Computed values

crystal & case & theory & remark & 0 K thermochemical threshold energy [eV] \\
\hline
gas-phase dissociative ionization e⁻ + SbCl3(OMe2) → SbCl2(OMe2) + Cl⁺ + 2 e⁻ & - & ωB97M-V//ωB97X-D3(BJ) & not checked against measurements & 16.40 \\
gas-phase dissociative ionization e⁻ + MnCp(CO)2(NCMe) → Mn(CO)2(NCMe) + Cp⁺ + 2 e⁻ & NCMe: acetonitrile & ωB97M-V//ωB97X-D3(BJ) & not checked against measurements; the double hybrid and the other functionals disagree; spin-contaminated & 12.10 \\
gas-phase dissociative ionization e⁻ + Te(NH2)(NHtBu) → Te(NHtBu) + NH2⁺ + 2 e⁻ & - & ωB97M-V//ωB97X-D3(BJ) & not checked against measurements & 13.35 \\
gas-phase ion-pair formation e⁻ + ZrCp(NMe2) → ZrCp⁺ + NMe2⁻ + e⁻ & - & CCSD(T)//ωB97X-D3(BJ) & not checked against measurements & 8.93 \\
the gas-phase dissociative electron attachment e⁻ + TaCl4(hfac) → TaCl4⁻ + hfac & hfac: hexafluoroacetylacetonato & PBE0-D3(BJ)//ωB97X-D3(BJ) & not checked against measurements; a ground state's spin is unsure & 2.37 \\
gas-phase dissociative ionization e⁻ + RuCpH(CO) → RuH(CO) + Cp⁺ + 2 e⁻ & - & CCSD(T)//ωB97X-D3(BJ) & not checked against measurements; some of this molecule's thresholds have a large triples correction & 12.41 \\